Simulation summary

Compound  Symmetry  Case  Theory  Remark  Result
Sn2La6NO  Fm-3m  substitutional arsenic impurity at the nitrogen site, 1 of 4 replaced  GGA-PBEsol  -  density of states within about 0.4 eV of the Fermi level 0.792 states/eV per atom
TiHf5C2N4  P-3m1  neutral titanium-on-hafnium antisite (site 2 of 3), 36-atom simulation cell, with respect to the elemental phases  SG4  doubtful: it includes the strain energy of another functional's geometry  defect formation energy 0.42 eV
(1 0 0) Zn6Au2Pd surface  C2/m  16.7 Å thick layer  HSE  -  density of states within about 0.2 eV of the Fermi level 0.244 states/eV per atom
W2Nb  Fd-3m  substitutional sodium impurity at the niobium site, 1 of 8 replaced  r²SCAN  -  substitution energy 2.65 eV
GaTi3C  R-3m  -  HSE  -  density of states within about 0.4 eV of the Fermi level 0.449 states/eV per atom
Zn2Rh4TiMg  P4/mmm  neutral zinc vacancy (site 2 of 2), 32-atom host supercell  r²SCAN  -  mean outward shift of the defect site's first shell of neighbours -0.001 Å; largest shift of a host atom 0.023 Å
Ca2SrTe3  P-3m1  substitutional antimony impurity at the tellurium site (next to 3 Ca and 3 Sr), 1 of 12 replaced  r²SCAN  doubtful: the moment doesn't fit the electron count, so bands are partly filled on this k-mesh  net spin moment of the cell 0.889 μB; largest spin moment on one atom 0.417 μB
Ni2HfSi2  I4/mmm  substitutional lead impurity at the hafnium site, 1 of 5 replaced  HSE  -  density of states within about 0.4 eV of the Fermi level 0.324 states/eV per atom
(1 1 0) SiSn surface  Pnnm  slab thickness 9.8 Å, H-passivated  PBEsol+SOC  doubtful: it includes the strain energy of another functional's geometry  surface energy relative to the bulk and H2 molecules 0.478 J/m²
w-BN  P63mc  Pt substituting for B, 1 in 24  TASK  -  net spin moment of the cell 1 μB; largest spin moment on one atom 0.437 μB
AlGaZn2Ca  -  (100)-oriented slab, ~10 Å slab cut parallel to the {100} planes of the tetragonal parent structure  r²SCAN  -  calculated band gap 0.00 eV
dihafnium sulfide (Hf2S)  P6_3/mmc  -  SG4  -  density of states within about 0.4 eV of the Fermi level 0.476 states/eV per atom
Ca2Au6Sb  P-3m1  (10-10) surface, 16.5 Å film  HISS  -  density of states within about 0.2 eV of the Fermi level 0.273 states/eV per atom
HgGeS  -  (11-20)-oriented slab, around 9 angstroms thick, outermost germanium swapped out for lead  SOGGA  -  ionization energy 4.08 eV
spinel zinc gallate  Fd-3m  substitutional titanium impurity at the zinc site, 12.5% Ti-doped  GGA-PBEsol  doubtful: the moment doesn't fit the electron count, so bands are partly filled on this k-mesh  net spin moment of the cell 1.284 μB; largest spin moment on one atom 0.752 μB
BiIn7Au4  P-43m  substitutional cadmium impurity at the indium site (site 1 of 3), 1 of 14 replaced  SevenNet-0 (machine-learned potential)  -  substitution energy -0.01 eV